Simulation summary

crystal; symmetry; system; method; ΔEf [eV]
CaMg14Zr; #123; neutral Mg monovacancy (site 1 of 5), 32-atom cell, from the pure elements; PBEsol; 1.05